Computed values

[PET-MAD-S 1.6 (machine-learned potential)] sodium aluminate (space group R3̄m): volume = 11.1 Å3/atom
[PET-MAD-S 1.6 (machine-learned potential)] InGaAlN₃ (space group P3m1): volume = 12.4 Å3/atom